{"formula": "CsLiBeCl4", "sg": "I-4", "xc": "HSE06 hybrid DFT", "theoretical E_g (direct) [eV]": 7.19}
{"formula": "CaAlVO5", "sg": "C2/c", "xc": "r2SCAN+rVV10", "theoretical E_g (direct) [eV]": 2.58}
{"formula": "Sr2(CN2)F2", "sg": "P-3m1", "xc": "HSE06 hybrid DFT", "theoretical E_g (direct) [eV]": 5.05}
{"formula": "KSnBr2F", "sg": "Imm2", "xc": "HSE06 hybrid DFT", "theoretical E_g (direct) [eV]": 3.99}